| Crystal | Case | Functional | Remark | Result |
|---|---|---|---|---|
| a shorted capacitor of wurtzite Al0.67Sc0.33N (0001) between Pt(111) electrodes | 8 cation planes thick, ordered alloy with zigzag chains of the rarer cation, fcc Pt strained to fit the film, abrupt single-domain model, with Nb in place of the metal of the electrode's first plane at its top interface, polarized toward the top interface | RPBE on r²SCAN+rVV10 geometries | not checked against measurements; an electrode reconstructed | shift in the top-interface electron SBH from the unmodified interface's -0.49 eV |
| bare Ru(0001) | O atom (bonded to C and Ru, and to Ru of the surface; O-C 1.29 Å, O-Ru 2.12 Å, O-surface Ru 2.30 Å; one of 2 alike) of intact adsorbed Ru(acac)3, coverage 0.63 per nm² | r²SCAN ΔSCF on r²SCAN+rVV10 geometries | not checked against measurements; partly dissociated, with a bond stretched by over 18% | shift in O 1s core ionisation energy (binding energy plus adsorbate-free surface work function) relative to oxygen attached to 2 H in H₂O gas -2.90 eV; initial-state O 1s binding energy shift (vs. O bound to 2 H in gaseous H₂O, work function of the adsorbate-free surface added) 2.22 eV; final-state (FS) term of the O 1s CLS (ref. O bound to 2 H in H₂O gas, adsorbate-free surface WF added) -5.12 eV |
| monatomic carbon adsorbed on the Si-terminated (112) facet of tetragonal-phase WSi₂ after adsorption of 4.8 chlorine atoms per square nanometer | cell cross-section 1.24 nm^2 | r²SCAN+rVV10//rev-vdW-DF2 | the same calculation in rev-vdW-DF2 missed its lab check on clean surfaces; the surface itself rearranges | coverage-induced change in adsorption energy from the clean surface (positive if weaker) 0.16 eV |
| amorphous SiCN:H with a hydrogen content of 21 at.% (simulation cell Si₄₆N₃₂C₂₆H₂₈) | one H2O molecule, at one cell's bottleneck, in a ring of 8 Si, 4 C and 4 N atoms, centred 1.68 Å from the nearest atom of the undisturbed glass, closest contact H to N 1.52 Å, at the transition state | r²SCAN+rVV10 | the glass is a bond-switching model; for the intact gas, which may also react with the glass | 7th largest harmonic wavenumber of the guest species with the host immobilized 230 cm-1; 8th largest harmonic wavenumber of the guest species with the host immobilized 170 cm-1 |